HSEsol run on Ag₈Sb (space group I4/mmm) finished: density of states within about 0.2 eV of the Fermi level = 0.230 states/eV per atom
TASK run on AuAlClBr3, I substituting for Br (site 2 of 3) in a sheet, 1 in 18 (remark: doubtful) finished: electron affinity = 2.76 eV
SevenNet-0+D3(BJ) (machine-learned potential) run on rhombohedral bismuth(III) telluride (space group R3̄m), nanosheet, thickness 1 layer finished: cleavage energy = 0.42 J/m2
r2SCAN run on BaPbHf₂O₆ (space group Fm3̄m) finished: volume = 14.3 Å³/atom
HSE06 run on MgCd₂S₃ (space group Cmc2₁) finished: volume = 24.5 Å³/atom
r2SCAN run on Y₂HfGa₂(100) surface (space group P4/mbm), 14.5 Å thick film finished: work function = 3.20 eV
HSE06 run on Sr3As2 (space group P-3m1), (0001) surface, 13.5 Å film finished: electron affinity = 1.65 eV
HSE06 run on Mg₂Hf₂Pt₃ (space group R3m), Ag-for-Mg substitution (13-fold site), 1 out of 8 (remark: doubtful: it includes the strain energy of another functional's geometry) finished: substitution energy = 1.38 eV
TPSSh run on CdZn₅O₆ (space group Cm), N-for-O substitution (site 5 of 6), dopant: N, 8.33% finished: net spin moment of the cell = 1 μB, largest spin moment on one atom = 0.431 μB
vdW-DF run on Y₃ScO₆ (space group R3̄) finished: calculated widest gap near the Fermi level = 4.865 eV, calculated gap between filled and empty levels = 4.865 eV
optB86b-vdW run on Pb₄SnSe₄Te (space group Cm), neutral interstitial Sn, 30-atom cell, μi = μi(pure element) (remark: doubtful: it includes the strain energy of another functional's geometry) finished: formation energy = 2.26 eV
PBEsol run on inverse perovskite Sr₃GeO(100) surface (space group Pnma), 7.1 Å thick film finished: surface energy = 0.59 J/m2
LDA run on In₃BiSe(001) surface (space group P2₁/m), 9.6 Å thick film (remark: doubtful: it includes the strain energy of another functional's geometry) finished: surface energy = 0.42 J/m2
TM run on V2O3 (space group R-3), Ti substituting for V (site 2 of 3), 25% Ti finished: density of states within about 0.4 eV of the Fermi level = 0.631 states/eV per atom, spin polarisation near the Fermi level = 43.29 %, net spin moment of the cell = 4.479 μB, largest spin moment on one atom = 1.579 μB
r2SCAN run on Zr₄Ag (space group I4/mmm), neutral C interstitial defect, calculated in a cell of 25 atoms finished: largest shift of a host atom = 0.083 Å
HSE06 run on ordered Mg₀.₂Hg₀.₄Zn₀.₄Se(100) surface (space group I4̄m2), 4.2 Å thick film finished: electron affinity = 3.59 eV
r2SCAN+SOC run on Ba₂SrPd(010) surface (space group Immm), 12.1 Å thick film (remark: doubtful: it includes the strain energy of another functional's geometry) finished: surface energy = 0.38 J/m2
HSE06 run on IrPd₂Sn₄ (space group R3̄m) (remark: doubtful: it includes the strain energy of another functional's geometry) finished: formation energy = -0.46 eV/atom
PBEsol run on Ba₃Mg₂In₇ (space group R3̄m) finished: formation energy = -0.41 eV/atom
HISS run on ordered Ti₂Sn₀.₅Si₀.₅N (space group P6̄m2), B-for-N substitution, 1 out of 8 finished: density of states within about 0.4 eV of the Fermi level = 0.376 states/eV per atom
r2SCAN run on Pb₃SnTe₂Se₂ (space group C2/m) finished: volume = 31.5 Å³/atom
r2SCAN run on Hf₂TiVN₄ (space group R3̄m) (remark: without LO-TO splitting) finished: highest zone-center phonon = 579 cm-1
PBEsol run on SrPtAl₆ (space group P4/mmm), neutral antisite Pt on the Al sublattice (5-fold site), 32-atom cell, μi = μi(pure element) (remark: doubtful) finished: formation energy = -2.22 eV
HSE06 run on ordered Mg₀.₃₇₅Cd₀.₂₅Zn₀.₃₇₅O (space group Cm), neutral vacant Mg site (site 1 of 3), 32-atom cell, μi = μi(pure element) (remark: doubtful: it includes the strain energy of another functional's geometry) finished: formation energy = 9.16 eV